Formula; Case; Theory; Remark; Bond length O-Si [Å]; Bond length O-Si (to the adsorbate) [Å]
silanol-terminated SiO2 (α-cristobalite, (101) face) with 4.9 single ≡Si–OH sites per nm²; "surface O atom (bonded to Si, and to Si of the adsorbate; 0.3 Å below the adsorbate-free surface's top heavy atom) beside the adsorbed product of the step O-SiH3* + H2O2 → O-SiH2(OOH)* + H2 (earlier: SiH3(NiPr2) binds at O-H and loses NiPr2 as HNiPr2), coverage = 0.61/nm2"; r2SCAN+rVV10; the product may have lower forms; 1.61; 1.62